First-principles data

ThAgTlBr₆ (space group P-31c) | r²SCAN+rVV10 | formation energy from the elements -1.4 eV/atom
Tl₅FrCl₆ (space group C2/m) | r²SCAN+rVV10 | formation energy from the elements -1.3 eV/atom
PuPtNaO₆ (space group P-31c) | r²SCAN | formation energy from the elements -1.7 eV/atom
Sc₂SrTe₄ (space group Cmcm) | r²SCAN+rVV10 | formation energy from the elements -1.6 eV/atom
RhNi₆W (space group I4/mmm) | r²SCAN | formation energy from the elements 0.0 eV/atom
Y8AsTe4Se3 (space group R-3m) | r²SCAN+rVV10 | formation energy from the elements -1.8 eV/atom
Ba₃Ge₂As₄ (space group C2/c) | r²SCAN+rVV10 | formation energy from the elements -0.9 eV/atom
Al₁₉AuLa₅ (space group I4mm) | r²SCAN | formation energy from the elements -0.5 eV/atom